monoclinic HfO2 in P21/c, Sc on Hf's site next to interstitial Cu, charge -1, spin 1/2, about C1 symmetry, nucleus: Cu with 3 O at 1.94 to 2.27 Å, 1 Sc at 2.58 Å and 3 Hf at 2.58 to 2.75 Å, part of the defect and with the most spin | r2SCAN on HSE06 geometries (remark: not checked against measurements; this charge is never the stable one) | copper-63 quadrupolar coupling constant: -43.2 MHz
a-Ga-Zn-O (cation ratio Ga:Zn = 1:1), O atom (neighbours Zn at 1.89 Å (which has 3 O), Zn at 1.91 Å (3 O), Zn at 1.95 Å (4 O), Zn at 2.13 Å (4 O); 2.73 Å from the defect) at an O vacancy (charge +2; the missing O was bonded to 1 Ga and 2 Zn; nearest metals Ga at 2.3 Å, Zn at 2.4 Å, Zn at 2.9 Å, Ga at 2.9 Å and Ga at 3.1 Å), spectral broadening 1 eV, measured ZnO peak used as the energy calibration standard | r2SCAN with a full core hole (remark: not checked against measurements; a learned potential made the glass) | O K-edge XAS peak cross-section (1st of 2 peaks): 0.86 Mb | O K-edge XAS peak cross-section (peak 2 of 2): 1.01 Mb
fluorinated rutile SnO2(110), with 9.3 F per nm², reaction Sn* + 4 F* + 3 CH3SH(g) → Sn vacancy + SnF(SCH3)3(g) + 3 HF(g) at a top Sn atom (originally bonded to 5 O and 1 F), 1.29 nm² cell | r2SCAN+rVV10 (remark: this method missed its lab check on which materials etch; sensitive to the slab's thickness) | net reaction energy per atom removed: 5.38 eV
gaseous CrCp(CO)2(NO)⁺, cation of: dicarbonyl(cyclopentadienyl)(nitrosyl)chromium | ωB97M-V//ωB97X-D3(BJ) (remark: spin-contaminated) | ground-state 2S + 1 value: 2
α-cristobalite SiO2(101) with 4.9 single silanols per nm², reaction O-Sn(tBu)(NMe2)2* + H2O → O-Sn(tBu)(NMe2)(OH)* + HNMe2 (co-reactant's ligand exchange; following O-H* + Sn(tBu)(NMe2)3 → O-Sn(tBu)(NMe2)2* + HNMe2; the grafted Sn is bonded to one O of the surface), 1.63 nm² cell | r2SCAN+rVV10 | ZPE contribution to E$_{a}$ (from the adsorbed state): -0.02 eV | ΔZPE‡ relative to the separated reactants: 0.07 eV | ΔZPE_ads (pre-reaction state): 0.09 eV | zero-point vibrational energy (ZPVE) correction to the energy of reaction, from separated reactants to separated products: 0.08 eV
RuF5···HI precursor complex on the gas-phase protolysis pathway to RuF4I + HF, on the quartet potential energy surface | ωB97X-D3(BJ) | d(H–F) for the bond formed by the reaction: 2.79 Å | H-F Mayer bond order (bond formed by the reaction): 0.00
ScF$_{3}$(100) at its fivefold site, reaction Sc* + 3 F* + 2 Hdmae(g) → Sc vacancy + ScF(dmae)2(g) + 2 HF(g) (dmae = 2-dimethylaminoethoxide) at a top Sc atom (originally bonded to 5 F), surface unit cell of 1.62 nm² | rev-vdW-DF2//r2SCAN+rVV10 (remark: r2SCAN+rVV10 missed its lab check on which materials etch; includes a rearrangement of the surface; the vacancy's form may be peculiar to r2SCAN+rVV10) | net reaction energy per atom removed: 4.55 eV
Si-Sn bond oxidation in SiGeSn (modeled as a SiH$_{3}$-SnH$_{3}$ cluster) by peracetic acid (PAA) in aqueous solution, microsolvated by 3 additional H2O, c(etchant) = 1 mol/L, oxidation in multiple steps | r2SCAN-D4/SMD//B3LYP-D4 (remark: this method missed its lab check) | Gibbs free energy of activation ΔG‡ at 25 °C for the greatest climb from the reactants or any previously reached minimum: 82.0 kJ mol⁻¹ | log10 of the per-bond transition state theory rate in s⁻¹ at 25 °C in 1 M etchant: -1.6
TaSi$_{2}$ in P6$_{2}$22, free-standing 1.13 nm thick (10-11) film, 29 atomic layers, symmetric Si termination, as-cut d$_{12}$ = 0.67 Å to the subsurface Si layer, T = 300 K, I ∥ [1$\bar{2}$10] | PBEsol on rescaled r2SCAN geometries (remark: not checked against measurements) | Sharvin conductance per unit width with E$_{F}$ shifted by -0.2 eV: 4.41 G₀/nm | Sharvin conductance per unit width with E$_{F}$ shifted by -0.1 eV: 3.71 G₀/nm | Sharvin conductance per unit width with E$_{F}$ shifted by +0.1 eV: 2.99 G₀/nm | Sharvin conductance per unit width with E$_{F}$ shifted by +0.2 eV: 2.20 G₀/nm
MgO, Sc–vacancy defect pair (Sc$_\text{Mg}$–V$_\text{Mg}$), charge state +2, total spin 3/2, approximate point group C2v | DD-PBE0 on HSE06 geometries | total spin population on the Mg atoms: -0.05 electrons | total spin population on the O atoms: 3.06 electrons | total spin population on the Sc atoms: 0.00 electrons
Al$_{3}$Nb in I4/mmm, vacancy-mediated migration of Pd, on the Al sublattice, in a pair with one Al vacancy | r2SCAN (remark: not checked against measurements) | solute–vacancy binding energy (positive = attractive): -0.22 eV
clean Si0.25Ge0.75(001)-2×1, band of the Si-H stretch of SiH bonded to two Ge and Si (one mode per cell) at the reacting site after the step GeH4(g) → GeH3* + H* (at the two atoms of one dimer (bare Si and bare Si)), 2.5 nm² cell | PBEsol (remark: not checked against measurements; the product may have lower forms) | IR intensity per cell from the dynamic dipole normal to the surface: 21 km/mol
H$_{3}$O⁺-mediated Si–C bond hydrolysis in Si(OH)$_{3}$–CH$_{3}$ (low-k SiCOH cluster model) in aqueous solution, 1 further explicit water, etchant at 1 mol/L, dissociative path | ωB97M-V/SMD//B3LYP-D4 (remark: this method missed its lab check; no saddle was found, so a constrained structure stands in for it; with so few waters the separated reactants lie too high, so the etchant seems too reactive) | ΔE$_{el}$ of TS3 relative to the separated reactants, Si-O formation and a single H transfer: 111.2 kJ mol⁻¹
GaAs in F$\bar{4}$3m, N on As's site at the extrinsic stacking fault on (111), defect charge of 0 | PBEsol on rescaled r2SCAN geometries (VASP) (remark: not checked against measurements) | E$_{seg}$ at the site nearest the fault plane, negative for binding: 0.018 eV | segregation energy to the near-fault site favored by r2SCAN, though not by this method, with negative values indicating binding: 0.010 eV
a-Ga-Zn-O (cation ratio Ga:Zn = 2:1), O atom (bonded to 1 Ga and 2 Zn at 1.85 to 2.02 Å), defect-free, melt-quenched sample 5 | r2SCAN with semicore states (remark: such values missed their lab check; a learned potential made the glass) | ¹⁷O C_Q: 6.42 MHz
a parallel bilayer of GaSe-type AlS on PtS2 in AbC AbbA stacking, sites lettered from the bottom, anions in capitals, strained to a common lattice | optB86b-vdW (remark: not checked against measurements) | d$_{int}$ (distance between the layers' facing atomic planes): 2.999 Å | out-of-plane potential difference (top minus bottom, in vacuum): 260.9 mV | in-plane rigid-layer mode frequency: 21.2 cm^-1 | ω$_{LBM}$ (rigid layers): 33.4 cm^-1